Calculated properties

Within r²SCAN, a Zn atom (bonded to 4 O; 3.76 Å from the defect) at an O vacancy (charge 0; the missing O was bonded to 2 Ga and 1 Zn; nearest metals Ga at 1.3 Å, Zn at 1.9 Å, Ga at 2.5 Å, Ga at 3.1 Å and Zn at 3.4 Å) in amorphous InGaZnO4 (remark: such values missed their lab check; a learned potential made the glass; the sign means little, as η is near 1) is found to have a ⁶⁷Zn quadrupolar coupling constant C_Q of 23.6 MHz and an electric field gradient asymmetry parameter of 0.98.